1. LiLa2RuO6 in P21/c, -2.25% biaxial strain in the (010) plane, other dimensions held: DFT-PBE (remark: doubtful: the gap is so narrow that the bands may be inverted) direction-averaged hole mass m_h (harmonic mean) 2.139 m_0
2. Sc4In3N7 in No. 12, uniaxially strained by +2% along [010]: DFT-PBEsol direction-averaged hole mass m_h (harmonic mean) 0.457 m_0
3. HfNiSi in F-43m: DFT-PBEsol direction-averaged hole mass m_h (harmonic mean) 0.715 m_0, shear modulus (VRH average) 95.12 GPa, Hill-averaged Young's modulus 240.1 GPa, elastic tensor component C11 295.7 GPa, elastic tensor component C12 104.4 GPa
4. W3MoS3Se5 in No. 156, -3.6% equibiaxial strain in (0001), other strain components zero: GFN1-xTB (tight binding) (remark: doubtful) direction-averaged hole mass m_h (harmonic mean) 1.316 m_0
5. Pb4SSeTe2 in No. 10: DFT-PBE (remark: doubtful) direction-averaged hole mass m_h (harmonic mean) 0.129 m_0
6. LaNbO4 in Cmmm: RPBE direction-averaged hole mass m_h (harmonic mean) 1.354 m_0
7. hexagonal chromium disilicide, uniaxially strained by +2.4% along [0001]: optB88-vdW direction-averaged hole mass m_h (harmonic mean) 1.181 m_0; vs measured: unstrained CrSi2 (C40, P6222): hole mass = 3.2 m_e (density-of-states)
8. PbGe2SiO8 in No. 65: DFT-PBEsol direction-averaged hole mass m_h (harmonic mean) 1.482 m_0, shear modulus (VRH average) 107.7 GPa, Hill-averaged Young's modulus 275.8 GPa, ν_H 0.280, polycrystalline longitudinal elastic wave velocity v_l 7.104 km/s
9. ordered ZnS0.5Se0.5 in No. 156: LDA (VWN) direction-averaged hole mass m_h (harmonic mean) 0.281 m_0
10. AuLi2Cl3 in No. 63: revPBE+D3 direction-averaged hole mass m_h (harmonic mean) 1.557 m_0
11. tin carbide in No. 160: DFT-PBE direction-averaged hole mass m_h (harmonic mean) 0.180 m_0
12. hafnium germanate in No. 115: DFT (r2SCAN) (remark: doubtful) direction-averaged hole mass m_h (harmonic mean) 1.630 m_0
13. Al2Ga4P3As3 in No. 1: DFT-PBEsol direction-averaged hole mass m_h (harmonic mean) 0.192 m_0
14. Ga3AlP2Sb2 in No. 25: r²SCAN+D3(BJ) direction-averaged hole mass m_h (harmonic mean) 0.164 m_0
15. In5AlP6 in No. 115: DFT-PBE direction-averaged hole mass m_h (harmonic mean) 0.153 m_0
16. ordered Sn0.5Si0.5O2 in No. 65, (001) biaxial strain, ε = -2%: SCAN direction-averaged hole mass m_h (harmonic mean) 1.365 m_0